Simulation summary

We ran r2SCAN on NbPd2 (Immm) and found that its λ is 0.40, its share of the total EPC constant due to the three lowest-frequency phonon branches is 44 %, its superconducting Tc is 0.31 K, its Tc (anisotropic) is 0.58 K, its superconducting transition temperature from the McMillan formula is 0.35 K and its Allen-Dynes superconducting critical temperature is 0.35 K.
We ran r2SCAN on ullmannite-type PdSbSe and found that its λ is 0.43, its share of the total EPC constant due to the three lowest-frequency phonon branches is 12 %, its superconducting Tc is 0.41 K, its Tc (anisotropic) is 0.55 K, its superconducting transition temperature from the McMillan formula is 0.48 K and its Allen-Dynes superconducting critical temperature is 0.48 K. When PdSbSe (phase not stated) is measured, the superconducting temperature is 1 K.
When FeSi-type RhSn is calculated with r2SCAN, the λ is 0.15, the share of the total EPC constant due to the three lowest-frequency phonon branches is 18 %, the superconducting Tc is 0.00 K, the Tc (anisotropic) is 0.00 K, the electronic heat capacity coefficient renormalised by electron-phonon coupling is 1.3 mJ/(K² mol of formula units) and the spin-summed density of states at the Fermi energy is 0.23 per eV per atom.
We ran r2SCAN on CaMg2Au (Cmcm) and found that its λ is 0.25, its share of the total EPC constant due to the three lowest-frequency phonon branches is 24 %, its superconducting Tc is 0.00 K, its Tc (anisotropic) is 0.00 K, its electronic heat capacity coefficient renormalised by electron-phonon coupling is 5.4 mJ/(K² mol of formula units) and its spin-summed density of states at the Fermi energy is 0.46 per eV per atom.
We ran r2SCAN on Hf₃AlN (Cmcm) and found that its λ is 0.39, its share of the total EPC constant due to the three lowest-frequency phonon branches is 17 %, its superconducting Tc is 0.29 K, its Tc (anisotropic) is 0.31 K, its superconducting transition temperature from the McMillan formula is 0.33 K and its Allen-Dynes superconducting critical temperature is 0.33 K.
When Y2Cu2In (P4/mbm) is calculated with r2SCAN, the λ is 0.55, the share of the total EPC constant due to the three lowest-frequency phonon branches is 22 %, the superconducting Tc is 1.4 K, the Tc (anisotropic) is 1.6 K, the superconducting transition temperature from the McMillan formula is 1.6 K and the Allen-Dynes superconducting critical temperature is 1.7 K.
We ran PBEsol + spin-orbit coupling on fluorite-type PtAl2 (Fm-3m) and found that its λ is 0.40, its share of the total EPC constant due to the three lowest-frequency phonon branches is 58 %, its superconducting Tc is 0.27 K, its Tc (anisotropic) is 0.28 K, its superconducting transition temperature from the McMillan formula is 0.36 K and its Allen-Dynes superconducting critical temperature is 0.36 K. Experiment gives it a superconducting temperature of 0.5 K (CaF2 type).
We ran r2SCAN on CoGa₂Al₆ (P6̄2m) and found that its λ is 0.76, its share of the total EPC constant due to the three lowest-frequency phonon branches is 65 %, its superconducting Tc is 3.3 K, its Tc (anisotropic) is 4.7 K, its superconducting transition temperature from the McMillan formula is 3.8 K and its Allen-Dynes superconducting critical temperature is 4.0 K.